InAl3As4 [P-43m], interstitial Cu, an ordered alloy by DFT-r2SCAN -> d_NN(Cu–Al) at q = 0 2.46 Å, d_NN(Cu–Al) at q = -1 2.42 Å
ordered AlSb0.75As0.25 [No. 215], Cu_i defect, an ordered alloy by DFT-HSE06 -> d_NN(Cu–Al) at q = +1 2.61 Å